Computed values

According to r2SCAN+DMFT at 600 K with a fixed double counting, paramagnetic, with an assumed rate for phonons, CoRu8 (I4/mmm, tetragonal) (remark: with mostly assumed scattering) has a ρ_DMFT(600 K) of 11 μΩ·cm and a S (DMFT, 600 K) of 9.4 μV/K. At the r2SCAN+DMFT at 600 K with a fixed double counting, paramagnetic, with an assumed rate for phonons level, Fe2Ni9Sb (P-3m1, trigonal) (double counting: fixed, bands: r2scan, kelvin: 600) shows a ρ_DMFT(600 K) of 123 μΩ·cm. According to r2SCAN+DMFT at 600 K with a fixed double counting, paramagnetic, with an assumed rate for phonons, TlMn2S4 (P2/m, monoclinic) has a ρ_DMFT(600 K) of 473 μΩ·cm and a S (DMFT, 600 K) of -56.3 μV/K. According to r2SCAN+DMFT at 600 K with a fixed double counting, paramagnetic, with an assumed rate for phonons, Mn3Fe13 (Amm2, orthorhombic) has a ρ_DMFT(600 K) of 74 μΩ·cm and a paramagnetic-state thermoelectric power at 600 K from dynamical mean-field theory of -1 μV/K. At the r2SCAN+DMFT at 600 K with a fixed double counting, paramagnetic, with an assumed rate for phonons level, Zr6FeGa2 (P-62m, hexagonal) (remark: with mostly assumed scattering) shows a ρ_DMFT(600 K) of 50 μΩ·cm and a S (DMFT, 600 K) of -18.1 μV/K. According to r2SCAN+DMFT at 600 K with a fixed double counting, paramagnetic, with an assumed rate for phonons, CrMn4Co10Ga5 (R-3m, rhombohedral) has a ρ_DMFT(600 K) of 188 μΩ·cm and a paramagnetic-state thermoelectric power at 600 K from dynamical mean-field theory of -7 μV/K. According to r2SCAN+DMFT at 600 K with a fixed double counting, paramagnetic, with an assumed rate for phonons, LaMn4Al8 (I4/mmm, tetragonal) has a ρ_DMFT(600 K) of 132 μΩ·cm. At the r2SCAN+DMFT at 600 K with a fixed double counting, paramagnetic, with an assumed rate for phonons level, VFeCo4Ga2 (R-3m) shows a ρ_DMFT(600 K) of 179 μΩ·cm and a S (DMFT, 600 K) of -24.3 μV/K. According to r2SCAN+DMFT at 600 K with a fixed double counting, paramagnetic, with an assumed rate for phonons, TmMn6Ge6 (P6/mmm) has a ρ_DMFT(600 K) of 173 μΩ·cm and a S (DMFT, 600 K) of -3.5 μV/K. According to r2SCAN+DMFT at 600 K with a fixed double counting, paramagnetic, with an assumed rate for phonons, Ti3TaCo8 (R3m) (remark: with mostly assumed scattering) has a ρ_DMFT(600 K) of 52 μΩ·cm and a S (DMFT, 600 K) of -11.1 μV/K. At the r2SCAN+DMFT at 600 K with a fixed double counting, paramagnetic, with an assumed rate for phonons level, ErFe5Al7 (Imm2, orthorhombic) shows a ρ_DMFT(600 K) of 142 μΩ·cm and a S (DMFT, 600 K) of -4.8 μV/K. At the r2SCAN+DMFT at 600 K with a fixed double counting, paramagnetic, with an assumed rate for phonons level, Hf2NbMn3 (Amm2, orthorhombic) shows a ρ_DMFT(600 K) of 119 μΩ·cm.